Calculated properties

Formula, Space group, System, Functional, Formation enthalpy [eV]
LaPtPdAl2, P4/nmm, "neutral Pt vacancy, 30-atom cell, from the pure elements", MACE-MPA-0 (machine-learned potential), 3.36